DFT results

Sr<sub>2</sub>AgAuAsPO<sub>8</sub> (Amm2) was studied in DFT (PBEsol), where its hole mass (harmonic mean over directions) equals 1.678 m_e, its shear modulus (Hill average) equals 26.99 GPa, its Young's modulus (Hill average) equals 73.89 GPa, its highest zone-centre vibration of the computed cell equals 968.8 cm⁻¹, its energy of mixing from Sr2Ag2AsPO8 and Sr2Au2AsPO8 in the Amm2 structure equals 5.44 meV/atom and its Poisson's ratio (Hill average) equals 0.369.

RbBeAs (P-6m2) was studied in HLE16, where its mean electronic relative permittivity equals 5.544 and its long-wavelength refractive index (mean over directions) equals 2.354.

ZrTaRu<sub>2</sub> (Fm-3m) was studied in MACE-MPA-0 (machine-learned potential) (remark: without LO-TO splitting), where its highest zone-center phonon equals 202 cm-1.

W<sub>4</sub>GaC<sub>2</sub>As (P-6m2) was studied in PET-OMAD-S (machine-learned potential) (remark: doubtful: the cell is unstable against strain in DFT), where its shear modulus (Hill average) equals 77.11 GPa, its Young's modulus (Hill average) equals 206.6 GPa, its elastic constant C11 equals 302.3 GPa, its elastic constant C12 equals 138.2 GPa, its elastic constant C13 equals 189.8 GPa and its elastic constant C33 equals 295.9 GPa.

Al<sub>2</sub>ZrO<sub>5</sub> (Cmcm) ((001) biaxial strain, ε = -0.5%) was studied in OFR2, where its energy relative to the unstrained cell equals 0.370 meV/atom and its mean in-plane stress, positive in tension equals -1.534 GPa.

Cu2HgSnSSe3 (Cm) was studied in DFT (PBEsol), where its shear modulus (Hill average) equals 21.83 GPa, its Young's modulus (Hill average) equals 58.92 GPa, its highest zone-centre vibration of the computed cell equals 302.7 cm⁻¹, its Poisson's ratio (Hill average) equals 0.349, its longitudinal speed of sound in a polycrystal equals 3.844 km/s and its transverse speed of sound in a polycrystal equals 1.849 km/s.

Ba<sub>3</sub>B<sub>2</sub>Ti<sub>3</sub>O<sub>12</sub> (P-62m) (+1.6% biaxial strain parallel to (0001), zero out-of-plane strain) was studied in HISS, where its calculated band gap equals 4.4 eV.

Within r2SCAN+D3(BJ), Cd<sub>2</sub>AlNO<sub>2</sub> (Cmc2<sub>1</sub>) (remark: doubtful) is found to have a mean electronic relative permittivity of 4.845 and a long-wavelength refractive index (mean over directions) of 2.201.

Within DFT (PBEsol), Pt2CdCu (P4mm) (on the lattice of Pt2AuCu) (remark: doubtful) is found to have a resistivity at 300 K of 5 μΩ cm.

Within PET-OMat-S (machine-learned potential), YScAl<sub>4</sub> (F-43m) is found to have a shear modulus (Hill average) of 62.32 GPa, a Young's modulus (Hill average) of 148.4 GPa, an elastic constant C11 of 168.5 GPa, an elastic constant C12 of 35.54 GPa, an elastic constant C44 of 59.69 GPa and a Poisson's ratio (Hill average) of 0.190.

Within DFT (PBEsol), MgCN2 (R-3m) (remark: doubtful) is found to have a lattice thermal conductivity along the c axis at 300 K of 26.36 W/(m K).

Mg<sub>2</sub>Zr<sub>2</sub>Zn (I4/mmm) was studied in r2SCAN meta-GGA, where its resistivity at 300 K equals 45 μΩ cm.

Within r2SCAN meta-GGA, Ag<sub>2</sub>CdSiS<sub>3</sub>Te (Cm) is found to have a hole mass (harmonic mean over directions) of 0.771 m_e.

Within SevenNet-0 (machine-learned potential), VNbMoP<sub>3</sub> (R3) (+1.6% biaxial strain parallel to (0001), zero out-of-plane strain) (remark: without LO-TO splitting) is found to have a highest zone-center phonon of 307 cm-1.

Within DFT (PBEsol), BaZnAuGa<sub>2</sub> (Imm2) is found to have a volume of 22 Å³/atom.

Within r2SCAN meta-GGA, ScInGa<sub>2</sub>N<sub>4</sub> (P3m1) (pressure: 3 GPa) is found to have a volume of 13 Å³/atom.